r²SCAN run on Si2Ti(010) surface (Cmcm, #63), C49 structure, axes a < c < b, 20.3 Å slab, relaxed in the 1×1 cell, cut between atomic planes 1.57 Å apart, with Si outermost on both sides, for the Si atom 2.43 Å below the outermost atom finished: vertical shift from the bulk lattice site (positive towards the vacuum) = 0.01 angstrom, displacement parallel to the surface from the ideal bulk site = 0.00 angstrom, Bader charge = -0.46 e, shortest Si-Si interatomic distance = 2.507 angstrom
GGA-PBEsol run on Ta (Im-3m, #229), kink in the [1-11]-oriented step on the (110) surface, unreconstructed, from the vicinal (11 7 -2) surface with kinks 7.6 Å apart and terraces 9.0 Å wide, for the Ta atom with 7 neighbours within 3.41 Å finished: outward displacement from the bulk position normal to the vicinal surface = -0.33 angstrom, average bond length change relative to bulk = -5.1 %, occupied d-band center relative to the Fermi level = -1.56 eV
r²SCAN run on SeZn(111) surface (F-43m, #216), 19.6 Å slab, relaxed in the 1×1 cell, cut between atomic planes 2.45 Å apart, with Zn outermost on one side and Se on the other, on the side cut with Zn outermost, for the outermost Zn atom (remark: may depend on the slab's thickness) finished: vertical shift from the bulk lattice site (positive towards the vacuum) = -0.13 angstrom, displacement parallel to the surface from the ideal bulk site = 0.00 angstrom, Bader charge = 0.66 e, d_min(Zn-Se) = 2.377 angstrom
r²SCAN run on NbP(001) surface (I4_1md, #109), NbAs-type structure, 17.2 Å slab, relaxed in the 1×1 cell, cut between atomic planes 1.91 Å apart, with Nb outermost on one side and P on the other, on the side cut with Nb outermost, for the Nb atom 0.87 Å below the outermost atom (remark: r2SCAN probably overstates the clean faces' magnetism; the clean faces are a reconstruction, which may need heat to form) finished: vertical shift from the bulk lattice site (positive towards the vacuum) = -1.10 angstrom, displacement parallel to the surface from the ideal bulk site = 1.67 angstrom, Bader charge = 1.10 e, d_min(Nb-P) = 2.517 angstrom